amorphous In-Ga-Zn-O (In:Ga:Zn = 1:3:2), 12 O atoms (those within 4 Å of the defect) at interstitial H (charge -1; as H on metal; nearest metals Zn at 1.7 Å, Zn at 1.7 Å, Ga at 2.6 Å, Ga at 3.0 Å and Zn at 3.6 Å) / r2SCAN (remark: not checked against measurements; a learned potential made the glass; usually not the lowest form at this charge; without the cell's charged background, about 0.2 eV higher per unit of positive charge) / mean initial-state ΔE_B(O 1s) relative to the same atoms with no defect -0.07 eV
amorphous In-Zn-O with In:Zn = 1:2, 14 non-hydroxyl O atoms (those within 4 Å of the defect) at two interstitial H from a split H2 (charge 0; as one H on metal and a hydroxyl; the metals nearest to either H are Zn at 1.6 Å, Zn at 2.4 Å, Zn at 2.4 Å, Zn at 2.5 Å and In at 2.6 Å) / r2SCAN (remark: not checked against measurements; a learned potential made the glass) / mean initial-state ΔE_B(O 1s) relative to the same atoms with no defect 0.00 eV
amorphous In-Zn oxide (In:Zn = 5:1), 13 O atoms (those within 4 Å of the defect) at an O vacancy (charge +2; the missing O was bonded to 4 In; nearest metals In at 1.8 Å, In at 2.4 Å, In at 2.9 Å, In at 3.0 Å and Zn at 3.2 Å) / r2SCAN (remark: not checked against measurements; a learned potential made the glass; without the cell's charged background, about 0.2 eV higher per unit of positive charge) / mean initial-state ΔE_B(O 1s) relative to the same atoms with no defect 0.20 eV
amorphous In-Zn-O with In:Zn = 2:1, 96 O atoms, defect-free quenched configuration #5 / r2SCAN (remark: not checked against measurements; a learned potential made the glass) / initial-state O 1s core-electron binding energy (CEBE) relative to the mean of all O atoms, averaged across the 4 with bonds to 2 In and 1 Zn -0.21 eV / initial-state O 1s core-electron binding energy (CEBE) relative to the mean of all O atoms, averaged across the 24 with bonds to 2 In and 2 Zn 0.09 eV / mean initial-state ΔE_B(O 1s) for the 12 sites with O–In coordination number 3 (zero at the mean of all O sites) -0.07 eV / initial-state O 1s core-electron binding energy (CEBE) relative to the mean of all O atoms, averaged across the 34 with bonds to 3 In and 1 Zn -0.01 eV / mean initial-state ΔE_B(O 1s) for the 14 sites with O–In coordination number 4 (zero at the mean of all O sites) -0.01 eV / initial-state O 1s core-electron binding energy (CEBE) relative to the mean of all O atoms, averaged across the 3 with bonds to 1 In and 2 Zn -0.31 eV
HfO2/SiO2 on (001) Si0.5Ge0.5 coherently strained to silicon, model's 2 O atoms bonded to two Si and one Hf in the amorphous SiO2 on the channel's lower face in a stack / PBEsol on HSE06 geometries (remark: atoms' shifts narrowly missed their lab check; one small model of the interface; the alloy is an ordered stand-in; includes this model's interface dipole) / avg. initial-state O 1s CLS w.r.t. the average BE within a-SiO2 on the upper channel face 0.81 eV / lowest oxygen 1s binding-energy shift without final-state effects, measured from the mean line position inside the amorphous SiO2 on the channel's upper surface 0.71 eV / maximum initial-state contribution to the O 1s chemical shift with respect to the interior average of the amorphous SiO2 on the channel's upper surface 0.92 eV
amorphous Ga-Zn-O with Ga:Zn = 1:1, 13 O atoms (those within 4 Å of the defect) at an O vacancy (charge +2; the missing O was bonded to 1 Ga and 3 Zn; nearest metals Ga at 2.1 Å, Zn at 2.7 Å, Zn at 2.8 Å, Zn at 2.9 Å and Ga at 3.2 Å) / r2SCAN (remark: not checked against measurements; a learned potential made the glass; includes a lasting rearrangement of the glass; without the cell's charged background, about 0.2 eV higher per unit of positive charge) / mean initial-state ΔE_B(O 1s) relative to the same atoms with no defect 0.12 eV
amorphous In-Zn-O with In:Zn = 1:3, 14 O atoms (those within 4 Å of the defect) at an O vacancy (charge +2; the missing O was bonded to 1 In and 3 Zn; nearest metals Zn at 2.1 Å, Zn at 2.1 Å, In at 2.5 Å, Zn at 2.8 Å and In at 3.3 Å) / r2SCAN (remark: not checked against measurements; a learned potential made the glass; without the cell's charged background, about 0.2 eV higher per unit of positive charge) / mean initial-state ΔE_B(O 1s) relative to the same atoms with no defect 0.10 eV
amorphous In-Ga-Zn-O (In:Ga:Zn = 5:1:6), 11 O atoms (those within 4 Å of the defect) at interstitial H (charge -1; as H on metal; nearest metals In at 1.8 Å, Ga at 2.2 Å, Zn at 2.6 Å, Zn at 2.7 Å and Ga at 2.9 Å) / r2SCAN (remark: not checked against measurements; a learned potential made the glass; usually not the lowest form at this charge; without the cell's charged background, about 0.2 eV higher per unit of positive charge) / mean initial-state ΔE_B(O 1s) relative to the same atoms with no defect -0.09 eV
amorphous In-Ga oxide (In:Ga = 2:1), 108 O atoms, defect-free, quenched sample 6 / r2SCAN (remark: not checked against measurements; a learned potential made the glass) / mean initial-state ΔE_B(O 1s) for the 3 sites with O–Ga coordination number 3 (zero at the mean of all O sites) -0.04 eV / initial-state O 1s core-electron binding energy (CEBE) relative to the mean of all O atoms, averaged across the 28 with bonds to 2 In and 1 Ga -0.15 eV / initial-state O 1s core-electron binding energy (CEBE) relative to the mean of all O atoms, averaged across the 11 with bonds to 2 In and 2 Ga 0.27 eV / mean initial-state ΔE_B(O 1s) for the 14 sites with O–In coordination number 3 (zero at the mean of all O sites) -0.18 eV / initial-state O 1s core-electron binding energy (CEBE) relative to the mean of all O atoms, averaged across the 25 with bonds to 3 In and 1 Ga 0.15 eV / mean initial-state ΔE_B(O 1s) for the 14 sites with O–In coordination number 4 (zero at the mean of all O sites) 0.06 eV
amorphous In-Ga-Zn oxide (In:Ga:Zn = 3:2:1), 24 O atoms (those within 4 Å of the defect) at an O vacancy with one H 6.8 Å away (charge +1; as H on metal; the missing O was bonded to 2 In, 1 Ga and 1 Zn; the metals nearest to the vacant site are Zn at 1.9 Å, In at 1.9 Å, Ga at 2.3 Å, In at 2.5 Å and In at 3.4 Å) / r2SCAN (remark: not checked against measurements; a learned potential made the glass; includes a lasting rearrangement of the glass; without the cell's charged background, about 0.2 eV higher per unit of positive charge) / mean initial-state ΔE_B(O 1s) relative to the same atoms with no defect 0.07 eV
amorphous Ga-Zn-O with Ga:Zn = 1:5, 9 O atoms (those within 4 Å of the defect) at an O vacancy holding one H (charge +1; as H on metal; the missing O was bonded to 1 Ga and 2 Zn; nearest metals Zn at 1.7 Å, Zn at 1.8 Å, Ga at 2.9 Å, Zn at 3.0 Å and Zn at 3.5 Å) / r2SCAN (remark: not checked against measurements; a learned potential made the glass; without the cell's charged background, about 0.2 eV higher per unit of positive charge) / mean initial-state ΔE_B(O 1s) relative to the same atoms with no defect 0.05 eV
amorphous In-Ga-Zn-O (In:Ga:Zn = 2:1:2), 12 O atoms (those within 4 Å of the defect) at an O vacancy (charge 0; the missing O was bonded to 1 Ga and 3 Zn; nearest metals Zn at 1.2 Å, Ga at 1.9 Å, Zn at 2.3 Å, Zn at 2.6 Å and Zn at 3.6 Å) / r2SCAN (remark: not checked against measurements; a learned potential made the glass) / mean initial-state ΔE_B(O 1s) relative to the same atoms with no defect 0.11 eV
amorphous In-Ga-Zn-O (In:Ga:Zn = 2:3:1), 16 O atoms (those within 4 Å of the defect) at an O vacancy holding two H (charge 0; as two H on metals; the missing O was bonded to 2 In and 2 Ga; nearest metals Ga at 2.2 Å, In at 2.3 Å, In at 2.4 Å, Ga at 2.5 Å and In at 3.4 Å) / r2SCAN (remark: not checked against measurements; a learned potential made the glass) / mean initial-state ΔE_B(O 1s) relative to the same atoms with no defect -0.06 eV
amorphous In-Ga-Zn-O (In:Ga:Zn = 1:2:1), 12 non-hydroxyl O atoms (those within 4 Å of the defect) at interstitial H (charge +1; as a hydroxyl; nearest metals Ga at 2.4 Å, Ga at 2.8 Å, Ga at 2.8 Å, Zn at 2.8 Å and Ga at 2.9 Å) / r2SCAN (remark: not checked against measurements; a learned potential made the glass; includes a lasting rearrangement of the glass; without the cell's charged background, about 0.2 eV higher per unit of positive charge) / mean initial-state ΔE_B(O 1s) relative to the same atoms with no defect 0.08 eV
amorphous In-Ga-O with In:Ga = 3:1, 13 O atoms (those within 4 Å of the defect) at interstitial H (charge -1; as H on metal; nearest metals In at 1.8 Å, In at 1.9 Å, Ga at 2.8 Å, In at 3.1 Å and In at 3.4 Å) / r2SCAN (remark: not checked against measurements; a learned potential made the glass; usually not the lowest form at this charge; without the cell's charged background, about 0.2 eV higher per unit of positive charge) / mean initial-state ΔE_B(O 1s) relative to the same atoms with no defect -0.17 eV
amorphous Ga-Zn-O with Ga:Zn = 5:1, 12 O atoms (those within 4 Å of the defect) at interstitial H (charge -1; as H on metal; nearest metals Ga at 1.6 Å, Ga at 1.6 Å, Ga at 2.9 Å, Ga at 3.0 Å and Ga at 3.3 Å) / r2SCAN (remark: not checked against measurements; a learned potential made the glass; usually not the lowest form at this charge; without the cell's charged background, about 0.2 eV higher per unit of positive charge) / mean initial-state ΔE_B(O 1s) relative to the same atoms with no defect -0.14 eV
amorphous In-Ga-Zn oxide (In:Ga:Zn = 1:1:2), 11 non-hydroxyl O atoms (those within 4 Å of the defect) at interstitial H (charge +1; as a hydroxyl; nearest metals Zn at 2.4 Å, Zn at 2.4 Å, Zn at 2.5 Å, In at 2.7 Å and Zn at 2.8 Å) / r2SCAN (remark: not checked against measurements; a learned potential made the glass; includes a lasting rearrangement of the glass; without the cell's charged background, about 0.2 eV higher per unit of positive charge) / mean initial-state ΔE_B(O 1s) relative to the same atoms with no defect -0.04 eV
glassy InGaZnO4, 14 O atoms (those within 4 Å of the defect) at an O vacancy holding one H (charge -1; as H on metal; the missing O was bonded to 2 In and 2 Zn; nearest metals Zn at 1.8 Å, Zn at 2.0 Å, In at 2.1 Å, In at 2.6 Å and Zn at 3.8 Å) / r2SCAN (remark: not checked against measurements; a learned potential made the glass; it may ionize in a larger cell; metals trap two of the electrons, and in HSE06 such forms are almost never as stable as charge +1; without the cell's charged background, about 0.2 eV higher per unit of positive charge) / mean initial-state ΔE_B(O 1s) relative to the same atoms with no defect 0.02 eV
glassy In2O3, 11 non-hydroxyl O atoms (those within 4 Å of the defect) at interstitial H (charge +1; as a hydroxyl; nearest metals In at 2.5 Å, In at 2.6 Å, In at 2.7 Å, In at 2.8 Å and In at 2.9 Å) / r2SCAN (remark: not checked against measurements; a learned potential made the glass; without the cell's charged background, about 0.2 eV higher per unit of positive charge) / mean initial-state ΔE_B(O 1s) relative to the same atoms with no defect 0.16 eV
amorphous In-Ga-Zn-O (In:Ga:Zn = 2:1:3), 11 non-hydroxyl O atoms (those within 4 Å of the defect) at interstitial H (charge +1; as a hydroxyl; nearest metals Zn at 2.4 Å, Zn at 2.4 Å, In at 2.5 Å, In at 2.6 Å and In at 2.7 Å) / r2SCAN (remark: not checked against measurements; a learned potential made the glass; without the cell's charged background, about 0.2 eV higher per unit of positive charge) / mean initial-state ΔE_B(O 1s) relative to the same atoms with no defect 0.13 eV
amorphous Ga2O3, 18 non-hydroxyl O atoms (those within 4 Å of the defect) at an O vacancy holding two H (charge +2; as one H on metal and a hydroxyl; the missing O was bonded to 3 Ga; nearest metals Ga at 1.8 Å, Ga at 1.8 Å, Ga at 2.3 Å, Ga at 2.9 Å and Ga at 3.3 Å) / r2SCAN (remark: not checked against measurements; a learned potential made the glass; without the cell's charged background, about 0.2 eV higher per unit of positive charge) / mean initial-state ΔE_B(O 1s) relative to the same atoms with no defect 0.24 eV
amorphous In-Ga-O with In:Ga = 1:5, 19 non-hydroxyl O atoms (those within 4 Å of the defect) at an O vacancy holding two H (charge +2; as one H on metal and a hydroxyl; the missing O was bonded to 3 Ga; nearest metals Ga at 1.9 Å, Ga at 1.9 Å, Ga at 3.1 Å, Ga at 3.8 Å and Ga at 3.9 Å) / r2SCAN (remark: not checked against measurements; a learned potential made the glass; without the cell's charged background, about 0.2 eV higher per unit of positive charge) / mean initial-state ΔE_B(O 1s) relative to the same atoms with no defect 0.25 eV
amorphous In-Ga-Zn oxide (In:Ga:Zn = 2:1:1), 13 O atoms (those within 4 Å of the defect) at an O vacancy holding one H (charge -1; as H on metal; the missing O was bonded to 1 In, 1 Ga and 1 Zn; nearest metals Ga at 1.5 Å, In at 1.9 Å, Zn at 2.4 Å, Ga at 3.4 Å and Ga at 3.6 Å) / r2SCAN (remark: not checked against measurements; a learned potential made the glass; it may ionize in a larger cell; metals trap two of the electrons, and in HSE06 such forms are almost never as stable as charge +1; without the cell's charged background, about 0.2 eV higher per unit of positive charge) / mean initial-state ΔE_B(O 1s) relative to the same atoms with no defect -0.07 eV
SiO2 on 3C-SiC(001), model's 72 O atoms bonded to two Si in the amorphous SiO2 in a stack / PBEsol on HSE06 geometries (remark: atoms' shifts narrowly missed their lab check; one small model of the interface) / ⟨ΔE_B⟩ of O 1s (initial state, zero at the mean line inside the amorphous SiO2) -0.01 eV / minimum initial-state O 1s core-level shift relative to the mean line inside the amorphous SiO2 -0.29 eV / highest O 1s core-level BE shift excluding final-state effects, referenced to the mean line inside the amorphous SiO2 0.41 eV